First-principles data

[HSE03] Ba4Zn6TlGaSn8 (No. 121): calculated band gap E_g = 0.00 eV
[r2SCAN] Sr2Ta3O8 (No. 12) (remark: doubtful: a missing or small moment may come from starting with too little spin, or none): calculated band gap E_g = 0.00 eV